Calculated properties

Formula & Symmetry & Case & Theory & Result \\
\hline
GaInNAs & Pmn21 & ε_biax = -2% in the (001) plane & MS1 & average DOS within approximately ±0.2 eV of the Fermi level 0.025 states/eV per atom; energy relative to the unstrained structure 6.255 meV/atom; average in-plane normal stress (+ tensile, − compressive) -2.652 GPa \\
Tl4AgBr3I2 & C2/m & - & r²SCAN & conduction-band effective mass 0.48 m0 \\
TaWMoRh & P4mm & - & HSEsol & average volume per atom 15.4 Å³/atom \\
Hg2Tl4Cl3F & C222 & - & PBEsol & heat of formation -0.78 eV per atom \\